Compound; Symmetry; Theory; DOS at the Fermi level [per eV per atom]
Cs₂ZnV₃F₁₂; R-3m, no. 166; r²SCAN+U; 0.26
La₄Ge₂Te; I-42d, no. 122; DFT (r2SCAN); 0.84
Ca₃Ag₈In; R3m, no. 160; DFT (r2SCAN); 0.40
hexagonal WN; P-6m2, no. 187; DFT (r2SCAN); 0.49
Ba₂Pt₄Ga₃Ge; P-4m2, no. 115; DFT (r2SCAN); 0.53
Y₂MgRh₄As₃; P-4m2, no. 115; DFT (r2SCAN); 0.38
Sc₃WRu₄; R-3m, no. 166; DFT (r2SCAN); 0.28
PdCu3Al4; P4/mmm; DFT (r2SCAN); 0.18
Ti₅MnCo₆; Cmmm, no. 65; DFT (r2SCAN); 0.46
TiRhGe; P-62m, no. 189; DFT (r2SCAN); 0.83
LaNi₂SnN; Cmcm, no. 63; DFT (r2SCAN); 0.55
Ni₂SbSe₂; P6₃/mmc, no. 194; r²SCAN+rVV10; 0.40